ilmenite-type zinc metagermanate (space group No. 148); G0W0 from r2SCAN, with spin-orbit coupling where it matters, at 300 K; density-of-states mass of the holes by G0W0 8.84 mₑ
CoScO$_3$ (space group No. 161); G0W0 from r2SCAN, with spin-orbit coupling where it matters, at 300 K; density-of-states mass of the holes by G0W0 14.41 mₑ
SiC (silicon carbide) (space group No. 61), start: r²SCAN, carriers: holes; G0W0 from r2SCAN, with spin-orbit coupling where it matters, at 300 K; density-of-states mass of the holes by G0W0 1.00 mₑ
Ge3W4S11 (space group P-3), start: r²SCAN, carriers: holes; G0W0 from r2SCAN, with spin-orbit coupling where it matters, at 300 K; density-of-states mass of the holes by G0W0 3.48 mₑ
ordered Cd$_{0.5}$Zn$_{0.5}$Te (space group No. 122); G0W0 from r2SCAN, with spin-orbit coupling where it matters, at 300 K; density-of-states mass of the holes by G0W0 0.62 mₑ
Zn$_2$Sc$_3$SbS$_8$ (space group No. 166), start: HSE06, carriers: holes; G0W0 from HSE06, with spin-orbit coupling where it matters, at 300 K; density-of-states mass of the holes by G0W0 3.56 mₑ
PbMgSc4S8 (space group F-43m), start: r²SCAN, carriers: holes; G0W0 from r2SCAN, with spin-orbit coupling where it matters, at 300 K; density-of-states mass of the holes by G0W0 1.93 mₑ
HfO2 (space group Pmn21); G0W0 from r2SCAN, with spin-orbit coupling where it matters, at 300 K; density-of-states mass of the holes by G0W0 4.47 mₑ
ThZr$_3$O$_8$ (space group No. 111); G0W0 from r2SCAN, with spin-orbit coupling where it matters, at 300 K; density-of-states mass of the holes by G0W0 3.02 mₑ
MgZnSc3SbS8 (space group R3m), start: r²SCAN, carriers: holes; G0W0 from r2SCAN, with spin-orbit coupling where it matters, at 300 K; density-of-states mass of the holes by G0W0 3.78 mₑ
wurtzite boron phosphide; G0W0 from r2SCAN, with spin-orbit coupling where it matters, at 300 K; density-of-states mass of the holes by G0W0 0.51 mₑ
ZnSiAs2 (space group P-42c), start: r²SCAN, carriers: holes; G0W0 from r2SCAN, with spin-orbit coupling where it matters, at 300 K; density-of-states mass of the holes by G0W0 0.33 mₑ